GaCoLuH₂ in P6̄m2, no. 187 | r²SCAN+rVV10 | magnetic moment per atom: 0.0 μB per atom
SnRhMgLu in F$\bar{4}$3m | r2SCAN | magnetic moment per atom: 0.0 μB per atom
LiMn6Ge4Si2 in P6/mmm | r2SCAN | magnetic moment per atom: 1.1 μB per atom
Cd₃Pd₃RhTb in R3̄m, no. 166 | r2SCAN (remark: 4f moments left out) | magnetic moment per atom: 0.0 μB per atom
V$_3$CoO$_6$ in R3 | r²SCAN+rVV10 | magnetic moment per atom: 0.2 μB per atom
SnGaLiSe$_4$ in I$\bar{4}$ | r²SCAN+rVV10 | magnetic moment per atom: 0.0 μB per atom
Lu4Rh7As6 in Im-3m | r2SCAN | magnetic moment per atom: 0.0 μB per atom
Mg3VO4 in Cmmm | HSE06 | magnetic moment per atom: 0.0 μB per atom
SrCa(CO₃)₂ in R3̄, #148 | HSE06 | magnetic moment per atom: 0.0 μB per atom
ScLuBaO$_4$ in C2/m | r2SCAN | magnetic moment per atom: 0.0 μB per atom
Hf₂CdSrO₆ in Imm2, no. 44 | r²SCAN+rVV10 | magnetic moment per atom: 0.0 μB per atom
NiTmSb in F$\bar{4}$3m | PBE (remark: 4f moments left out) | magnetic moment per atom: 0.0 μB per atom